* tetragonal ZnPd3Mg2 (P4/mmm): SevenNet-0 (machine-learned potential) (remark: doubtful: it relaxed to a cell whose proportions differ from the given one's by over 8%) volume 15.6 Å^3/atom